Simulation summary

1. Na_i point defect near the interface of a-HfO2 on a-InGaZn4O7, 1.0 Å into the amorphous InGaZn4O7 from interface 2, bonded to 6 O + 1 Zn at charge +1: HISS (remark: one site in one model; shallow levels aren't counted; includes a wider rearrangement of the stack; the defect moves or rebonds away from this site) Fermi-level-independent charge state in the band gap of amorphous InGaZn4O7 1 e